First-principles data

trigonal Pb3ZnTaNbO9 (P3m1) was studied in r²SCAN (remark: doubtful), where its average electron effective mass equals 0.51 m_0.
cubic Sr3NiO4 (Pm-3m) was studied in PBEsol+U (remark: not the ground state), where its average electron effective mass equals 0.20 m_0.
triclinic MnGeF6 (P-1) was studied in HSE06, where its average electron effective mass equals 0.57 m_0.
Within r2SCAN+rVV10, CO2 (Pa-3) (+1.5% uniaxial strain along [110]) is found to have an average electron effective mass of 0.71 m_0.
Within PBEsol, monoclinic Li4CdN2 (C2/m) (-1.2% biaxial strain in the (0001) plane) (remark: doubtful) is found to have an average electron effective mass of 0.62 m_0.
trigonal In2AlP2As (P3m1) (-1.6% biaxial strain in the (0001) plane) was studied in PBEsol, where its average electron effective mass equals 0.07 m_0.
C14H8S2 (P21/c) (on the lattice of C14H8Se2) was studied in r2SCAN+D4 (remark: doubtful), where its average electron effective mass equals 2.65 m_0.
In3Ga4AlN8 (Pm) was studied in r²SCAN, where its average electron effective mass equals 0.14 m_0.
Within PBEsol, rhombohedral YScGa2N4 (R3m) is found to have an average electron effective mass of 0.30 m_0.
rhombohedral MgInAsSe (R3m) was studied in LDA, where its average electron effective mass equals 0.05 m_0.
Within LDA, rhombohedral RbPbCl3 (R-3c) is found to have an average electron effective mass of 0.47 m_0.
monoclinic Se2S (P2_1) (at 8 GPa) was studied in MN15-L (remark: doubtful), where its average electron effective mass equals 0.33 m_0.
orthorhombic ZrS3 (Cmcm) (at 4.5 GPa) was studied in LDA, where its average electron effective mass equals 0.71 m_0.
monoclinic In3GaSe3S (Cm) (-2% biaxial strain in the (100) plane) was studied in LDA, where its average electron effective mass equals 0.13 m_0.
Within r2SCAN+D4, orthorhombic C2N2S2Se (Pnma) (at 1.5 GPa) is found to have an average electron effective mass of 0.73 m_0.
GaFeTa2O8 (Cm) was studied in r²SCAN (remark: doubtful), where its average electron effective mass equals 3.74 m_0.
Within PBEsol, YAl3B2N6 (P3m1) (at 10 GPa) (remark: doubtful) is found to have an average electron effective mass of 1.69 m_0.
Within r²SCAN, tetragonal CdPb4SSe4 (I4/m) (on the lattice of MgPb4SSe4) (remark: doubtful) is found to have an average electron effective mass of 0.23 m_0.
Within r2SCAN+D3(BJ), monoclinic C8H8Br4 (P2_1/c) (remark: doubtful) is found to have an average electron effective mass of 2.38 m_0.
Within PBEsol, trigonal GaB2NP2 (P3m1) is found to have an average electron effective mass of 0.24 m_0.
triclinic NaSbV4O12 (P-1) (+2% biaxial strain in the (001) plane) was studied in PBEsol, where its average electron effective mass equals 3.17 m_0.
triclinic C24H56BiI9N4 (P-1) was studied in r2SCAN+SOC (remark: doubtful: the cell may not be fully relaxed), where its average electron effective mass equals 3.58 m_0.
C18H12N4 (P-1) (at 1 GPa) was studied in SCC-DFTB+LJ (tight binding) (remark: doubtful), where its average electron effective mass equals 4.01 m_0.
Within HSE06, monoclinic Ag5Se2Cl (C2/m) (+1.6% biaxial strain in the (001) plane) is found to have an average electron effective mass of 0.23 m_0.